We ran r2SCAN+rVV10 on Fe on Mg's site in Mg3CdTe4 (P-43m) (an ordered alloy) and found that its distance between Fe and its nearest neighbor Te in the +1 charge state is 2.62 Å, its off-center displacement of Fe (charge state +1) is 0.01 Å, its distance between Fe and its nearest neighbor Te in the 0 charge state is 2.66 Å, its off-center displacement of Fe (charge state 0) is 0.01 Å, its distance between Fe and its nearest neighbor Te in the -1 charge state is 2.64 Å and its off-center displacement of Fe (charge state -1) is 0.01 Å.